At the GGA-PBEsol level, SnCuPdAu (space group #119) shows a bulk modulus of 149 GPa.